Calculated properties

r2SCAN meta-GGA run on hexagonal BF10PSr [P-62m, hexagonal] finished: n (E ⊥ c) = 1.365, n_c = 1.368
r²SCAN+U run on columbite-type NiO6V2 [Pbcn, orthorhombic] finished: relative change in cell parameter a (%) for a relative volume change of 1% = 0.34, percent change in lattice parameter b per 1% change in volume = 0.38, Δc/c (%) per 1% ΔV/V = 0.28